Simulation summary

Within r2SCAN, RuTi₅ (P6₃/mmc) is found to have an absorption of a small sphere in water (400 to 700 nm) of 13 μm²/μm³ and an absorption of a small sphere in water (700 to 1350 nm) of 3.7 μm²/μm³.